[r2SCAN+U] KNpO2(CO3) in P6_3/mmc: K-site Vzz = 0.68 ×10²¹ V/m², (Vxx − Vyy)/Vzz at the K site = 0.41, magnitude of CQ(K) = 0.999 MHz, highest-frequency K NQR line = 0.513 MHz, C-site Vzz = 2.87 ×10²¹ V/m², (Vxx − Vyy)/Vzz at the C site = 0.01
[r2SCAN+rVV10 shifted to the HSE06 gap] vanadium dioxyfluoride (VO2F) in Pbcm: a-axis refractive index at 589 nm = 2.10, refractive index along the b axis at 589 nm = 1.87, index of refraction for c-polarized light (589 nm) = 2.07